Task: estimate the r²SCAN result for Zr2AuAg3K4S8 (C2, no. 5) (uniaxially strained by +1.6% along [001], zero transverse strain).
Answer: theoretical band gap 2.0 eV

Q: What does LDA give for CdCN2 (P21/c) (on the lattice of HgCN2)?
A: The conduction-band effective mass is 0.89 mₑ.